First-principles data

| Formula | Space group | System | Method | Remark | Result |
|---|---|---|---|---|---|
| aqueous cleavage of the Ge-O bond of GeH2(GeH3)-OH (a cluster model of germanium) by acid hydrolysis with H3O⁺ | - | 1 M etchant, 3 more waters treated explicitly, associative channel | ωB97M-V/SMD//B3LYP-D4 | this method missed its lab check; rough, as its top isn't a saddle | in vacuo electronic energy contribution to the free energy of activation at 25 °C -35.3 kJ mol⁻¹; continuum solvation correction ΔΔG_solv to the free-energy barrier at 25 °C 4.3 kJ mol⁻¹; ZPE contribution to ΔG‡ at 25 °C 7.6 kJ mol⁻¹; thermal enthalpy contribution to the Gibbs free energy of activation at 25 °C 0.0 kJ mol⁻¹; −TΔS‡ at 25 °C 51.6 kJ mol⁻¹ |
| zinc-blende Si0.5Ge0.5 | F-43m | phosphorus-vacancy pair (PSi–VSi), atomically ordered alloy, net magnetization 0 μB/cell (q = +1), 1 μB/cell (q = 0) | r2SCAN | the same atoms are lower as another defect; the spin is unsure; such energies were too low in their lab check | vertical emission energy for radiative electron capture at charge state +1 0.69 eV; vertical photoionisation energy for hole release from charge state +1 0.09 eV |
| a-In-Ga-O (cation ratio In:Ga = 1:5) | - | O atom (bonded to 3 Ga; 3.06 Å from the defect) at an O vacancy (charge +2; the missing O was bonded to 3 Ga; nearest metals Ga at 1.9 Å, Ga at 2.2 Å, Ga at 2.8 Å, Ga at 3.0 Å and Ga at 3.3 Å) | r2SCAN | not checked against measurements; a learned potential made the glass; includes a lasting rearrangement of the glass; without the cell's charged background, about 0.2 eV higher per unit of positive charge; with the core hole its sign may differ | initial-state ΔBE(O 1s) vs. the O mean in the defect-free film 0.52 eV; initial-state chemical shift of the O 1s XPS binding energy from the same atom's defect-free value 0.60 eV |
| O(Al)2 dangling-bond defect near the a-Al2O3/ML-MoS2 interface | - | distance from interface 1 into the amorphous Al2O3: 1.3 Å | HSE06+D3(BJ) | one site in one model; a metastable level; the defect moves or rebonds away from this site; this method missed its lab check | Fermi level at the 0/-1 charge-state crossover, relative to the monolayer MoS2 VBM 0.37 eV |
| reaction Al(N(CH3)2)2(CH3O)* → Al(N(CH3)2)(CH3O)* + N(CH3)2* on Al-terminated D023-ZrAl3(110) | - | - | optB88-vdW//rev-vdW-DF2 | the same calculation in rev-vdW-DF2 missed its lab check | transition-state energy relative to the adsorbed reactant 0.83 eV; energy of the activated complex relative to the reactant in the gas phase -2.63 eV |
| (101) surface of α-cristobalite SiO2 with a single-silanol density of 4.9 nm⁻² | - | etch step (*CH2)Si(CH3)3 + HCl(g) → *CH3 + SiCl(CH3)3(g) (HCl breaking the last Si-C back bond), periodic slab with a lateral area of 1.63 nm² | HSE06-D3(BJ)//r2SCAN+rVV10 with a ωB97M-V cluster correction | not checked against measurements | initial-state adsorption energy E_ad (negative for binding) -0.33 eV; overall reaction energy (isolated reactants to isolated products) -0.80 eV; relative energy of the adsorbed product state (separated reactants = 0) -1.45 eV; desorption energy E_des of the volatile product 0.65 eV |
| gaseous SnCl3(OSiH3) | - | name: trichloro(siloxo)tin | binary-encounter-Bethe (BEB) theory on G0W0 levels//ωB97X-D3(BJ) | not checked against measurements | electron energy E_max at peak ionization cross section 70 eV |
| silicon–silicon bond cleavage of SiH3–SiH3 by F⁻ in water, modelling silicon | - | 1 extra explicit H2O, 1 M etchant, associative mechanism | DLPNO-CCSD(T)/CBS//B3LYP-D4 plus ωB97M-V/SMD solvation | this method missed its lab check; no saddle was found, so a constrained structure stands in for it; in ωB97M-V/SMD it lies below a neighboring minimum, so is no barrier from that side; with so few waters the separated reactants lie too high, so the etchant seems too reactive | Gibbs energy change from the separated reactants to transition state 2 (Si–Si bond scission) at 25 °C 41.1 kJ mol⁻¹ |
| first transition state in the aqueous cleavage of the Zr-O bond of Zr(OSiH3)2(OH)-OSiH3 (a cluster model of a silicate of Zr) by HF | - | 3 further explicit waters, etchant at 1 mol/L, a path on which the metal first binds the new group; at this point: Zr-F forms | B3LYP-D4/C-PCM | - | length of the Zr–O bond to the leaving group 2.002 angstrom; magnitude of the unstable-mode frequency 189 1/cm; Zr···F distance for the bond being formed 2.722 angstrom; angle between the forming bond and the leaving-group bond 135 ° |
| otherwise clean Si(001)-2×1, strained by −3.0% in its plane | - | reaction SiH3* → SiH2* + H* (decomposition of an adsorbed fragment; the group's H moves to a surface Si atom that is three or more bonds from its site, and its Si atom bonds to a surface Si atom that is two bonds from its site) at the two atoms of one dimer (Si-SiH3 and Si-H), 2.22 nm² cell | rev-vdW-DF2//r2SCAN+rVV10 | not checked against measurements; a state with two lone dangling bonds may have a lower, spin-polarized form | energy of reaction -0.26 eV |
| hydroxylated monoclinic HfO2(-111) slab carrying 2.3 terminal OH groups, 2.3 bridging OH groups and 2.3 H2O molecules per square nanometer of surface | - | Ti atom (in C9H21O3Ti; bonded to 3 O, and to 3 O of the surface) of the adsorbed product of the step O-H* + Ti(OiPr)4 → O-Ti(OiPr)3* + iPrOH, 0.76 nm⁻² coverage | PBEsol ΔSCF on r2SCAN+rVV10 geometries | not checked against measurements; the product may have lower forms; less sure for a transition metal in a compound | core-level Ti 2p3/2 binding-energy shift (relative to Ti bonded to 4 O in gaseous Ti(OiPr)4) -0.05 eV |
| a-In-Ga-O (cation ratio In:Ga = 3:1) | - | O atom (bonded to 3 In at 2.07 to 2.19 Å), quenched, defect-free, sample ID 8 | r2SCAN with semicore states | such values missed their lab check; a learned potential made the glass | C_Q (e²qQ/h) of ¹⁷O 4.82 MHz |